With rev-vdW-DF2, we obtain for the reaction CCHCHCHCHCC* + O* → CCHCHCCHCC* + OH* on Mo(110) (remark: not checked against measurements) a reaction energy with each species adsorbed separately of 0.83 eV.
Calculations on the reaction Ru(tmm)(CO)3 → Ru(tmm)(CO)2* + CO (Ru(tmm)(CO)3 = tricarbonyl(trimethylenemethane)ruthenium) at a full inhibitor layer of 2,2,6,6-tetramethyl-3,5-heptanedione (enol) (bound by Hthd + OH* → C11H19O2* + H2O; 1.4 per nm²) on amorphous SiO₂ with 4.1 OH per 100 Å² of surface (supercell area of 1.45 nm²) with ωB97M-V//r2SCAN+rVV10 (remark: not checked against measurements; one patch of a glass that a learned potential made; the reference layer relaxed to a lower form; the slab has a lower form) yield a reaction energy with the products still adsorbed, referenced to the separated reactants of 0.73 eV.
Calculations on the reaction CH3C(CH2)C(CH3)CH2O* → dmbd* + O* on Ru(10-15) (dmbd: 2,3-dimethylbutadiene) with r2SCAN+rVV10//rev-vdW-DF2 (remark: not checked against measurements) yield a reaction energy with each species adsorbed separately of -1.40 eV.
Calculations on AlHCl₂* → AlCl₂* + H* on Rh(111) with RPBE//rev-vdW-DF2 (remark: this method puts whole depositions too far uphill) yield a reaction energy with each species adsorbed separately of -0.03 eV.
With RPBE//rev-vdW-DF2, we obtain for the reaction Si2H6* → SiH3SiH2* + H* on Si-terminated tetragonal MoSi2(112) precovered with 4.0 N(CH3)2 per nm² (A = 1.24 nm²) (remark: not checked against measurements) a reaction energy with each species adsorbed separately of 0.21 eV.
With r2SCAN+rVV10//rev-vdW-DF2, we obtain for the bond-breaking step CH₄* → CH₃* + hydrogen adatom on iridium (111) with a preadsorbed CH density of 7.8 nm⁻² (A = 1.03 nm²) (remark: not checked against measurements) a reaction energy with each species adsorbed separately of 0.14 eV.
Calculations on the reaction CuI* + B* → Cu* + BI* on Cu(111) with r2SCAN+rVV10//rev-vdW-DF2 (remark: this method puts whole depositions too far uphill) yield a reaction energy with each species adsorbed separately of 0.02 eV.